DFT results

[DFT-r2SCAN] P1 Sc4 Te3 [Cmmm, #65]: N(E_F) = 0.49 per eV per atom
[r2SCAN shifted to the HSE06 gap] MgPaSbO6 [P-31c]: long-wavelength index of refraction = 1.96, ion-clamped dielectric constant = 3.84, RI at 589 nm = 2.00, Δn(λ → ∞) = 0.003, birefringence at 589 nm = 0.003, ν_d = 38